Computed values

Within HISS, interstitial C near the interface of SiO2 on the polar faces of 4H-SiC (model 3) (1.5 Å into the 4H-SiC from interface 1, the Si face, (0001), of 4H-SiC against SiO2, bonded to 2 C + 1 Si at charge +2, bonded to 1 C + 3 Si at charge -2) (remark: one site in one model; the defect moves or rebonds away from this site; its depth differs with its charge; the same calculation in HSE06 missed its lab check) is found to have a Hubbard U of the defect level, U_eff, with q = +1 as the middle charge state of 1.00 eV and a Hubbard U of the defect level, U_eff, with q = 0 as the middle charge state of 1.45 eV.

an In vacancy near the interface of pseudomorphic In0.5Ga0.5As on InP(001) (6.7 Å into the InP from interface 1, at a site bonded to 4 P) was studied in HSE06 (remark: one site in one model; the defect moves or rebonds away from this site; not converged with the cell's size; this method missed its lab check), where its Hubbard U of the defect level, U_eff, with q = 0 as the middle charge state equals -0.06 eV, its Hubbard U of the defect level, U_eff, with q = -1 as the middle charge state equals -0.43 eV and its Hubbard U of the defect level, U_eff, with q = -2 as the middle charge state equals 0.13 eV.

near-interface N vacancy in HfO₂/GaN(0001) (GaN side of interface 1, the Ga-face (0001) of GaN facing HfO₂, 1.5 Å in, 4 Ga neighbours) was studied in TASK (remark: one site in one model; the defect moves or rebonds away from this site; includes a wider rearrangement of the stack; the same calculation in HSE06 missed its lab check), where its Hubbard U of the defect level, U_eff, with q = +1 as the middle charge state equals 3.42 eV and its Hubbard U of the defect level, U_eff, with q = 0 as the middle charge state equals -2.34 eV.

Within r2SCAN, hydrogen at an interstitial site near the junction of orthorhombic-phase HfO₂(100) and amorphous SiO₂ (on the a-SiO₂ side, 0.9 Å from interface 1, bonds: 1 O at charge +1, 1 Si at charge -1) (remark: one site in one model; the H stays a proton, with its electrons on the stack's own atoms; the same calculation in HSE06 missed its lab check) is found to have a Hubbard U of the defect level, U_eff, with q = 0 as the middle charge state of -3.61 eV.